DFT results

With r²SCAN+U, we obtain for BaYFe2O5 (P4/mmm, No. 123) an electrons per atom (filled shells, Ba 5p) of 5.9, a band centre from the valence band top (filled shells, Ba 5p) of -12.83 eV, an electrons per atom (filled shells, Y 4d) of 1.2, a band centre from the valence band top (filled shells, Y 4d) of -4.73 eV, an electrons per atom (filled shells, Fe 3d) of 5.9 and a band centre from the valence band top (filled shells, Fe 3d) of -6.03 eV. Calculations on C20H16F8I4O4 (P-1, No. 2) with r²SCAN+rVV10 yield an electrons per atom (filled shells, I 5p) of 4.8, a band centre from the valence band top (filled shells, I 5p) of -1.53 eV, an electrons per atom (filled shells, F 2p) of 5.2 and a band centre from the valence band top (filled shells, F 2p) of -6.46 eV.